Calculated properties

CrPO5 (Cc), Mo substituting for Cr, 1 in 4
functional: r2SCAN+rVV10
cell spin magnetic moment: 4 μB
largest on-site spin moment: 1.585 μB

Cl1 Mn1 S2 Sb1 (Pnma), Se substituting for S (5-fold site), 1 of 16 replaced
functional: SOGGA11
remark: not the ground state
cell spin magnetic moment: 40 μB
largest on-site spin moment: 4.430 μB

SrV2O5 (P21/m), Rb substituting for Sr, 1 in 4
functional: GGA-PBEsol
remark: doubtful
cell spin magnetic moment: 0.005 μB
largest on-site spin moment: 0.670 μB

Al1 In1 N4 Sc2 (P4mm), Ca substituting for Sc (site 2 of 2), 1 of 8 replaced
functional: r2SCAN+rVV10
remark: doubtful
cell spin magnetic moment: 0.371 μB
largest on-site spin moment: 0.036 μB

ilmenite magnesium titanate, Pd substituting for Mg, 1 of 8 replaced
functional: r2SCAN+D3(BJ)
cell spin magnetic moment: 2 μB
largest on-site spin moment: 1.278 μB

Cd7 Mg1 O8 (P3m1), Cu substituting for Cd (site 1 of 3), doped with 14.3% copper
functional: SCAN+rVV10
cell spin magnetic moment: 1.025 μB
largest on-site spin moment: 0.716 μB

hexagonal InGaO3, Re substituting for Ga, doped with 25% rhenium
functional: r²SCAN
remark: doubtful: the moment doesn't fit the electron count, so bands are partly filled on this k-mesh
cell spin magnetic moment: 1.102 μB
largest on-site spin moment: 0.920 μB

β-indium monoselenide (P63/mmc), Ta substituting for Se, 1 of 16 replaced
functional: r2SCAN+rVV10
cell spin magnetic moment: 0.971 μB
largest on-site spin moment: 0.431 μB

ferroelectric orthorhombic zirconia, Cd substituting for Zr, doped with 12.5% cadmium
functional: GGA-PBEsol
cell spin magnetic moment: 2 μB
largest on-site spin moment: 0.257 μB

Al3 Ga4 N7 (Cm), Mn substituting for Al (site 2 of 3), doped with 11.1% manganese
functional: DFT-LDA
cell spin magnetic moment: 4 μB
largest on-site spin moment: 3.694 μB

Mg1 O16 W4 Zn3 (P2), neutral Mg self-interstitial, 24-atom supercell
functional: HLE16
cell spin magnetic moment: 0.013 μB

Mo3 S4 Te4 W1 (Pmm2), neutral Mo-on-Te antisite (next to 3 Mo), 24-atom supercell
functional: DFT-LDA
cell spin magnetic moment: 2.002 μB
largest on-site spin moment: 1.338 μB

Al1 Ga1 In2 N4 (I-4), Cd substituting for In (site 1 of 2), doped with 25% cadmium
functional: DFT-LDA
cell spin magnetic moment: 0.938 μB
largest on-site spin moment: 0.280 μB

wadsleyite (Mg2SiO4) (Imma), Zn substituting for Si, 1 in 4
functional: BLYP
cell spin magnetic moment: 2 μB
largest on-site spin moment: 0.464 μB

C6 K2 N6 Pt1 (P-31m), Ga substituting for C, 1 of 18 replaced
functional: WC
cell spin magnetic moment: 1 μB
largest on-site spin moment: 0.852 μB

Ni2SiO4 (Fd-3m), W substituting for Ni, 25% W
functional: GGA-PBEsol
remark: doubtful: the moment doesn't fit the electron count, so bands are partly filled on this k-mesh
cell spin magnetic moment: 4.404 μB
largest on-site spin moment: 1.111 μB

Cd1 Hg2 S3 (I-4m2), neutral Cd vacancy, 30-atom supercell
functional: GGA-PBEsol
remark: doubtful
cell spin magnetic moment: 0.442 μB
largest on-site spin moment: 0.031 μB

Cl6 K2 S1 (Fm-3m), neutral Cl-on-S antisite, 36-atom supercell
functional: PBEsol+SOC
remark: doubtful: the moment doesn't fit the electron count, so bands are partly filled on this k-mesh
cell spin magnetic moment: 0.748 μB
largest on-site spin moment: 0.215 μB
highest atom-resolved orbital moment m_L in absolute value: 0.000 μB

orthorhombic perovskite strontium stannate (Pnma), P substituting for O (5-fold site), 1 of 24 replaced
functional: r²SCAN
cell spin magnetic moment: 1 μB
largest on-site spin moment: 0.478 μB

Ba3 O1 S2 (P-3m1), neutral S vacancy, 24-atom supercell
functional: r²SCAN
remark: doubtful: the moment doesn't fit the electron count, so bands are partly filled on this k-mesh
cell spin magnetic moment: 1.103 μB
largest on-site spin moment: 0.019 μB

Se3 Si1 Tl2 (P-1), I substituting for Se (site 3 of 3), doped with 5.56% iodine
functional: SOGGA
remark: doubtful
cell spin magnetic moment: 0.498 μB
largest on-site spin moment: 0.050 μB

KCdFCl2 (P21/m), neutral H interstitial, 30-atom cell
functional: r²SCAN
cell spin magnetic moment: 1 μB
largest on-site spin moment: 0.312 μB

BiSbOS2 (P4/nmm), P substituting for S (1-fold site), 12.5% P
functional: r2SCAN+D4
remark: doubtful
cell spin magnetic moment: 0.250 μB
largest on-site spin moment: 0.087 μB

palmierite-type Ba3Nb2O8, Cs substituting for Ba (4-fold site), 1 of 6 replaced
functional: DFT-LDA
cell spin magnetic moment: 0.963 μB
largest on-site spin moment: 0.090 μB